Simulation summary

With r2SCAN, we obtain for V2BN [Cmcm, #63] an incompressibility of 267 GPa.
With r²SCAN+rVV10, we obtain for the (010) face of Al2CdTe4 [Pmm2, #25] a surface energy of 0.4 J/m2.
With r2SCAN, we obtain for GaLiGe2N4 [I-4, #82] a ρ_calc of 5.29 g/cm³, a ΔE vs. competing phases of 7 meV per atom and a cohesion energy of 4.41 eV/atom.
With Ziman's formula (on r²SCAN's electron-phonon coupling, with PBEsol's spin-orbit correction), we obtain for Al4Au8Y [I4/mmm, #139] a temperature coefficient of the phonon-limited resistivity at 300 K (r2SCAN, with any spin-orbit correction) of 0.345 % per K.
With r2SCAN, we obtain for NbZr2GaO8 [I-42m, #121] a formation enthalpy of -3.1 eV/atom.
With HSE06, we obtain for TaBO4 (tantalum borate) [I41/a, #88] a calculated bandgap energy of 4.8 eV.
Calculations on YZrNbB6 [P6mm] with r2SCAN yield an average volume per atom of 10 Å³ per atom.
With full matrix elements in PBEsol, on HSE06's bands, we obtain for CuAlS2 (copper aluminum disulfide) [P-42c, #112] an electron mobility calculated with full electron–phonon matrix elements of 590 cm²/Vs.
Calculations on Y2N [R-3m] with optB86b-vdW yield a magnetic moment of 0.0 Bohr magnetons per atom.
With r2SCAN, we obtain for TaO2Br (tantalum dioxybromide) [P4/mmm, #123] (remark: without LO-TO splitting) a highest phonon wavenumber at q = 0 (without LO–TO splitting) of 972 cm⁻¹.
With r²SCAN+rVV10 with the gap of G₀W₀@r²SCAN, with independent particles, we obtain for chalcopyrite lithium indium telluride (gap: G0W0, wavelength: 248, period: 100, width: 30, height: 150) a Re(ñ) of the film at 248 nm of 2.74 and a thin-film extinction coefficient (k) at λ = 248 nm of 1.46.
With r2SCAN, we obtain for Nb3SnK2O9 [P3m1, #156] a shear elastic modulus of 91 GPa and a modulus of elasticity in tension of 231 GPa.